Calculated properties

* Sc$_2$Ni$_{11}$AuIn$_2$ (I4/mmm): PBEsol formation energy per atom -0.27 eV per atom
* Co$_3$Cu$_3$Sn$_2$ (Pmmm), +2% [010] uniaxial strain: vdW-DF-cx computed E$_{gap}$ 0.00 eV
* ScCoC (P4$_2$/mmc), NSP calculation: PBEsol cell volume per atom 12.5 A^3/atom
* LiTaTe$_2$ (P6$_3$/mmc): PBEsol effective mass of electrons 0.40 m_e
* InGaB$_2$As$_4$ (Cm), at 2.5 gigapascals: r2SCAN threshold energy for strong absorption (10 per micrometer) 2.343 eV, reflectance at 589 nm 35.81 %, refractive index n (λ = 589 nm) 3.963, optical extinction coefficient at a wavelength of 589 nm 0.252, refractive index n (λ = 193 nm) 1.624, optical extinction coefficient at a wavelength of 193 nm 2.930
* SiO2 (P21/c), -1% biaxial strain in the (001) plane: PBEsol E$_{strained}$ − E$_{unstrained}$ 0.475 meV/atom, half-trace of the in-plane stress tensor (compression negative) -0.551 GPa
* CIP (Pmmn): DD-r²SCANH computed minimum vertical band gap 5.197 eV
* Ag$_4$Mg$_5$Al (P4/mmm): MS-B86bl (remark: doubtful) average DOS within approximately ±0.2 eV of the Fermi level 0.306 states/eV per atom
* Sr$_3$Sc$_2$TiO$_9$ (P-3m1): SevenNet-0 (machine-learned potential) formation energy per atom -2.95 eV per atom
* Sc$_2$Se (P6$_3$mc): PBEsol formation energy per atom -1.04 eV per atom
* chlorine (Cmce), +2.25% [100] uniaxial strain: r²SCAN+D4 computed minimum vertical band gap 3.054 eV
* Ti2PSb (P63/mmc), +1% uniaxial strain along [11-20]: LAK cell volume per atom 18.6 A^3/atom